Simulation summary

Within r²SCAN, neutral Ti_Sr in Sr4TaTi3O12 [Im-3m] (periodic cell with 40 atoms) is found to have a N(E) within ~0.4 eV of EF of 0.337 states/eV per atom.
Ca4SnGeTe6 [C2/m] was studied in r²SCAN (remark: doubtful), where its effective mass of electrons equals 0.13 m_e.
Within vdW-DF-C09, Na2CdCl4 [Cmmm] is found to have an isotropic shear modulus μ (Hill approximation) of 12.11 GPa, a Hill Young's modulus EH of 30.18 GPa, a VRH Poisson's ratio of 0.246, a polycrystalline P-wave velocity of 3.514 km/s, a polycrystalline transverse sound velocity of 2.039 km/s and a θD from elastic constants of 232.1 K.
Rh_Mg (site 1 of 2) in dimagnesium silicate (Mg2SiO4) [P-3m1] (1 of 12 replaced) was studied in MS2, where its net μ_spin per cell equals 1 μB and its largest on-site spin moment equals 0.882 μB.
Sb substituting for Ge (4-fold site) in Ba2Au4ZnGe3 [P-4m2] (16.7% Sb) was studied in r²SCAN, where its lattice parameter a equals 4.657 Å, its c-axis lattice parameter equals 10.66 Å, its doped-site bond distance d_avg, averaged over the 4 nearest neighbours equals 2.801 Å and its ΔV/V (per-atom volumes) equals 1.985 %.
Fe_Ru (site 2 of 2) in RuCu3O6 [R-3] (1 of 4 replaced) was studied in PBEsol, where its N(E) within ~0.4 eV of EF equals 0.610 states/eV per atom, its spin polarisation in the vicinity of the Fermi level equals 1.50 %, its net μ_spin per cell equals 3.211 μB and its largest on-site spin moment equals 1.873 μB.
Ti2V6C4As3P [Cm] was studied in r²SCAN, where its formation energy from the elements equals -0.80 eV atom⁻¹.
The (100) surface plane of MgLa2Y [I-4m2] (film thickness 12.3 Å) was studied in r²SCAN+rVV10, where its N(E) within ~0.2 eV of EF equals 1.347 states/eV per atom.